| crystal | space group | functional | bulk resistivity at room temperature [uOhm cm] |
|---|---|---|---|
| Mg₄As₂N | I4/mmm, No. 139 | r2SCAN | 62 |
| Li₂Pt | P3̄m1, No. 164 | r2SCAN | 6 |